| Formula | Space group | Method | CIELAB lightness | a* (CIELAB colour) | CIELAB b* | CIELAB chroma C* |
|---|---|---|---|---|---|---|
| In9Pd2La3 | #71 | r2SCAN | 80 | 3 | 3 | 4 |
| La2PdAu3Sn4 | P-4m2 | r2SCAN | 79 | 0.00 | 4 | 4 |
| BeZr | #63 | r2SCAN | 75 | 1 | 5 | 5 |
| Al2BaGeSi | #156 | r2SCAN | 71 | 0.00 | -8 | 8 |
| ZnPdMgSc | #216 | r2SCAN | 73 | 7 | 9 | 12 |
| ZrCoSi2 | Immm | r2SCAN | 75 | -1 | 1 | 2 |
| AlIrTi4 | #12 | r2SCAN | 81 | -2 | 6 | 7 |
| Rh7Er4Ge6 | #229 | r2SCAN | 80 | -3 | 9 | 10 |